First-principles data

AuLaBaTe3 (#11), neutral Li_i, 24-atom cell, from the pure elements by r²SCAN (remark: doubtful: it includes the strain energy of another functional's geometry) => formation energy E_f -0.70 eV
Zn5NbHf4 (#123), neutral Nb_Zn (site 2 of 3), 40-atom cell, from the pure elements by r²SCAN => formation energy E_f -0.11 eV
Hf5S6Se2Te2 (#8), neutral v_Te (site 1 of 2), 30-atom cell, from the pure elements by r2SCAN+D3(BJ) => formation energy E_f 3.16 eV
Al3CuNiPt3 (#146), neutral v_Al, 32-atom cell, from the pure elements by MACE-MPA-0 (machine-learned potential) => formation energy E_f 2.86 eV
YGa6 (P4/nbm), neutral Ga vacancy (3-fold site), 28-atom cell, Ga-rich by HSE06 (remark: doubtful: it includes the strain energy of another functional's geometry) => formation energy E_f 1.18 eV
Zn5Hg2MgS8 (#156), neutral v_S (site 8 of 8), 48-atom cell, from the pure elements by PBEsol => formation energy E_f 3.74 eV
Pt2RuTa (#123), neutral O_i, 32-atom cell, from the pure elements by HSE06 (remark: doubtful: it includes the strain energy of another functional's geometry) => formation energy E_f 1.11 eV
Bi4Mg5Sr (#164), neutral v_Mg (6-fold site), 40-atom cell, from the pure elements by LDA (remark: doubtful: it includes the strain energy of another functional's geometry) => formation energy E_f 1.51 eV
Al6NAsSb4 (#5), neutral v_Sb (site 4 of 4), 36-atom cell, from the pure elements by r2SCAN+D3(BJ)-ATM+SOC (remark: doubtful: it includes the strain energy of another functional's geometry) => formation energy E_f 2.82 eV
Ti2Fe2IrRhAl2 (P-4m2), neutral Ir vacancy, 32-atom cell, from the pure elements by SevenNet-l3i5 (machine-learned potential) => formation energy E_f 2.37 eV
BiK3As6Se12 (#147), neutral Se_As, 44-atom cell, from the pure elements by HSE06 (remark: doubtful: it includes the strain energy of another functional's geometry) => formation energy E_f 1.69 eV
VMo7 (R-3m), neutral V vacancy, 32-atom cell, V-rich by r²SCAN => formation energy E_f 3.77 eV
NiIrY2 (#225), neutral v_Y, 32-atom cell, from the pure elements by PBEsol => formation energy E_f 3.31 eV
Al4NiRh5 (#123), neutral v_Rh (site 1 of 3), 40-atom cell, from the pure elements by SevenNet-l3i5 (machine-learned potential) => formation energy E_f 1.88 eV
GaNi3La2Ge4 (#115), neutral Ge_Ni (4-fold site), 30-atom cell, from the pure elements by GAM (remark: doubtful: it includes the strain energy of another functional's geometry) => formation energy E_f 0.66 eV
Al11Co (#164), neutral Al_Co, 48-atom cell, Co-rich by PBEsol => formation energy E_f 0.89 eV